DFT results

Compound, Symmetry, System, Functional, Remark, Result
a single Au adatom at an A step (with a square microfacet) of Pt(111), -, -, transition-state theory on r2SCAN+rVV10 with PBEsol's prefactor, this method missed its lab check on barriers; the slab's magnetism may be an artefact, terrace diffusion hop rate per path at 25 °C 1.1e+09 s⁻¹; terrace diffusion hop rate per path at 100 °C 4.5e+09 s⁻¹; terrace diffusion hop rate per path at 250 °C 2.3e+10 s⁻¹; terrace diffusion hop rate per path at 400 °C 5.7e+10 s⁻¹
Zn interstitial near the amorphous HfO2/amorphous InGaZn4O7 interface, -, "0.5 Å into the amorphous HfO2 from interface 2, bonded to 5 O at charge +2, Fermi level at the VBM of amorphous InGaZn4O7, against hcp Zn", r²SCAN, one site in one model; not checked against measurements, formation energy (q = +2) -4.32 eV
zinc blende Ge0.5Si0.5, -, "chromium-for-germanium substitution, ordered host, defect charge -1, spin moment 3 μB per defect, carrier scattering of phonons omitted, defect density 1E20/cm³, 300 K, single-mode RTA", HSE06 (partly with r2SCAN force constants) + T-matrix and Boltzmann transport, "the same calculation in r2SCAN missed its lab check on dopants that give free carriers; leaves out scattering by the defect's spin or reorientation; rough, as its electronic state depends on the k-points; the real, disordered material conducts heat much less well; rough, as an atom is too loosely held to be harmonic", vibrational frequency below which modes carry 50% of the phonon heat flux 3.5 THz; phonon MFP Λ at κ_cum/κL = 50% 46 nm
elementary step CH3CH(CH3)OH* → CH3CH(CH2)OH* + H* on F-covered Mo(110) with 10.7 preadsorbed F atoms per nm², -, slab cell with a surface area of 1.12 nm², rev-vdW-DF2, "this method missed its lab check on clean surfaces' barriers; the layer has a lower arrangement that the search missed; the layer rearranges into a higher form than its reference, and a lower one may exist", "barrier height from the adsorbed reactant to the transition state 1.24 eV; ETS(covered) − ETS(clean), both relative to the gas phase 0.09 eV"
single Ti adatom at a square-microfacet (A-type) step on the Al(111) surface, -, -, transition-state theory on PBEsol with r2SCAN+rVV10's prefactor, "the same calculation in r2SCAN+rVV10 missed its lab check on barriers; the adatom is metastable, as it's lower once it enters or rearranges the surface", "hopping rate per path along the step edge, at its foot, at 25 °C 3.7e+06 s⁻¹; hopping rate per path along the step edge, at its foot, at 100 °C 6e+07 s⁻¹; hopping rate per path along the step edge, at its foot, at 250 °C 1.5e+09 s⁻¹; hopping rate per path along the step edge, at its foot, at 400 °C 8.7e+09 s⁻¹"
clean Ge(100)-p(2×2) surface with asymmetric dimers, -, "Si atom (in Cl3Si; bonded to 3 Cl, and to Ge of the surface) of the adsorbed product of the step SiCl3* → SiCl2* + Cl* (earlier: Si2Cl6 dissociates at its bond to SiCl3; SiCl3 = trichlorosilyl), at a coverage of 0.78/nm²", HSE06 ΔSCF on r2SCAN+rVV10 geometries, not checked against measurements; the product may have lower forms, ΔBE(Si 2p3/2) vs. Si bonded to 3 Cl and Si in Si2Cl6(g) -2.20 eV
reaction Hf(CH3O)(MeCp)2(CH3)* → Hf(cyclo[C(CH2)CHCHCHCH])(CH3O)(MeCp)(CH3)* + H* on Hf/N-terminated HfN(100), -, -, RPBE//rev-vdW-DF2, "the reactant is unbound in this method, so this means little", barrier height from the adsorbed reactant to the transition state 1.42 eV
reaction Ti(CH3)Cl3* + H* → TiCl3* + CH4* on Al-terminated γ-TiAl(110) precovered with 8.8 H per nm², -, slab cell with a surface area of 1.37 nm², RPBE//rev-vdW-DF2, -, "ETS − EIS, with the reactants adsorbed separately as the initial state 0.86 eV; ETS(covered) − ETS(clean), both relative to the gas phase -0.42 eV"
Os, P63/mmc, Sn on Os's site, PBEsol on r2SCAN geometries, not checked against measurements, solution energy of Sn relative to bulk Sn 1.93 eV
iridium, #225, "Ga_Ir at the 60° 1/2⟨110⟩ dislocation, b = 1/2⟨110⟩, line direction ⟨110⟩, slip plane (111), defect spacing of 8.1 Å along the line", GGA-PBEsol, -, core-centre distance of the minimum-energy site 3.6 Å
alpha-calcium difluoride, -, "oxygen-fluorine pair (O_F–F_i), charge -1, C3v symmetry, atom: the defect's O, with 1 F and 4 Ca as neighbours", r²SCAN, -, on-site force constant along the stiffest axis (all other atoms fixed) 10.4 eV/Å²; self-force constant along the middle principal axis with the rest of the lattice frozen 5.34 eV/Å²; on-site force constant along the softest direction (all other atoms fixed) 5.29 eV/Å²
the gas-phase dissociation Te(NH2)(NEt2)⁺ → Te(NH2)⁺ + NEt2, -, -, ωB97M-V//ωB97X-D3(BJ), not checked against measurements; a ground state's spin is unsure; the ion is at best metastable, fragmentation energy at 0 K 2.86 eV
zinc substituting for silicon near the interface of amorphous SiO2 on amorphous InGaZnO4, -, "5.7 Å from interface 2 in a-SiO2, coordinated by 4 O", TASK, one site in one model; a metastable level in HSE06; includes a wider rearrangement of the stack; the same calculation in HSE06 missed its lab check, (-1/-2) charge transition level above the a-InGaZnO4 VBM 0.86 eV
"cleavage of chlorine from surface-bound SiBrCl, with SiBr and Cl both staying adsorbed, on Mo5Si3(110) terminated by silicon", -, -, harmonic transition-state theory on optB88-vdW//rev-vdW-DF2, the same calculation in rev-vdW-DF2 missed its lab check on barriers, base-10 logarithm of the forward reaction rate constant in s⁻¹ at 200 °C 4.2; base-10 logarithm of the forward reaction rate constant in s⁻¹ at 300 °C 5.7; base-10 logarithm of the forward reaction rate constant in s⁻¹ at 400 °C 6.7; log10 of the reverse reaction rate per site in s⁻¹ at unit coverages and 300 °C 3.2
h-boron nitride, -, "aluminum-silicon pair (Al_B–Si_B), at the measured lattice, charge 0, spin 1/2, about C1 symmetry, nucleus: N with 3 B at 1.44 to 1.45 Å, 3.76 Å from the atom with the most spin", HSE, -, ¹⁴N isotropic hyperfine coupling constant 2.65 MHz; ¹⁴N anisotropic hyperfine constant b (A∥ = a + 2b) 0.52 MHz; CQ(¹⁴N) -0.09 MHz; spin density integrated over the atom's Voronoi cell 0.014 electrons; site-projected net spin of s character (PAW sphere) 0.001 electrons; p contribution to the site's PAW-sphere spin magnetisation 0.005 electrons
an adatom of Sc on free-standing monolayer 2H-MoSe2, -, -, r2SCAN+rVV10, the same atoms are lower as another defect; not checked against measurements, neutral defect formation energy (hcp scandium reference) 2.14 eV
the aqueous oxidation of the Si-H bond of SiF3-H by ClO⁻, -, "3 further explicit waters, etchant at 1 mol/L, an alternative to the lowest path found, multistep oxidation", ωB97M-V/SMD//B3LYP-D4, "this method missed its lab check; rough, as a constrained structure stands in for a saddle; only the oxidant's O transfer was searched, and its Cl transfer may be much faster", "free energy of activation ΔG_act (25 °C, max. rise from reactants or any prior minimum) 67.9 kJ mol⁻¹"
"dehydrated a-SiO2 surface carrying free OH groups (1.4 per nm²) alongside strained, exposed Si atoms", -, "surface Si atom (bonded to 4 O, and to Co of the adsorbate; 1.5 Å below the adsorbate-free surface's top heavy atom) beside intact adsorbed CoCp(CO)2, at a coverage of 0.69/nm²", HSE06 ΔSCF on r2SCAN+rVV10 geometries, "its lab check passed, but had no case like this; one small patch, and a learned potential made the glass; the surface is metastable, as it has a lower form; at best metastable, as a reacted form is lower", BE(Si 2p3/2) relative to E_vac of the surface prior to adsorption (single-line experimental calibration) 109.04 eV; EB(Si 2p3/2) − EB(substrate Si 2p3/2) 0.19 eV
quartz-type germanium oxide, -, "nitrogen-yttrium pair (N_O–Y_Ge), charge +1, spin 1/2, about C1 symmetry, nucleus: Y with 5 O at 2.05 to 2.81 Å and 1 N at 2.37 Å, part of the defect, 2.37 Å from the atom with the most spin", HSE, "a lower, rearranged state exists; the isotropic part lacks core polarization", smallest-magnitude principal value of the ⁸⁹Y hyperfine tensor 5.14 MHz; ⁸⁹Y HFC principal value (middle in magnitude) 7.17 MHz; ⁸⁹Y principal hyperfine coupling constant (largest in magnitude) 8.05 MHz
cubic diamond (carbon), -, "boron interstitial defect, spin state with total moment 1 μB for defect charge 0 and 0 μB for defect charge -1", DD-r2SCAN, the same atoms are lower as another defect; may be a broken-symmetry spin state; it has rearranged away from the named sites; such values missed their lab check, vertical photoluminescence energy for electron capture at charge 0 2.05 eV; Franck-Condon photoionization energy for electron release from charge -1 2.90 eV; vertical emission energy for radiative hole capture at charge state -1 2.69 eV; vertical optical transition energy for hole ionization at q = 0 3.53 eV
amorphous In-Ga-Zn oxide (In:Ga:Zn = 1:4:1), -, "Ga atom (neighbours O at 1.83, 1.90, 1.94, 1.99 and 2.05 Å; nearest metal Ga at 2.89 Å; 2.41 Å from the defect) at interstitial H (charge +1; as a hydroxyl; nearest metals Ga at 2.4 Å, Ga at 2.4 Å, Ga at 2.8 Å, Zn at 3.0 Å and Ga at 3.1 Å)", HSE06 ΔSCF on r2SCAN geometries, "not checked against measurements; a learned potential made the glass; without the cell's charged background, about 0.2 eV higher per unit of positive charge", ΔEB(Ga 2p) with respect to the pristine-film Ga average 0.20 eV
amorphous gallium-zinc oxide (2:1 Ga:Zn), -, "O atom (bonded to 4 Ga; 2.57 Å from the defect) at interstitial H (charge -1; as H on metal; nearest metals Ga at 1.7 Å, Ga at 1.8 Å, Zn at 2.7 Å, Zn at 3.0 Å and Ga at 3.1 Å)", r²SCAN, such values missed their lab check; a learned potential made the glass; usually not the lowest form at this charge, ¹⁷O quadrupolar coupling constant C_Q 3.04 MHz; electric field gradient asymmetry parameter 0.54
fully strained Al0.25Ga0.75N on (0001) GaN, -, N atom (bonded to 3 Ga at 1.87 to 2.02 Å and 1 Al at 1.91 Å; 3.2 Å from the defect's centre; 1.0 Å into the Al0.25Ga0.75N from the interface at the Ga face (0001) of GaN) at an N vacancy (charge +3; 1.0 Å into the Al0.25Ga0.75N from the interface at the Ga face (0001) of GaN) in a stack, r2SCAN ΔSCF on HSE06 geometries, atoms' shifts narrowly missed their lab check; one small model of the interface; the alloy is an ordered stand-in, N 1s BE shift vs. the same atom without the defect 1.24 eV
adsorbed Pd monomer on ML 1T-PtS2, -, -, HSE06//r2SCAN+rVV10, the same calculation in r2SCAN+rVV10 missed its lab check on barriers, hopping diffusion barrier E_hop along the lowest-barrier direction 0.016 eV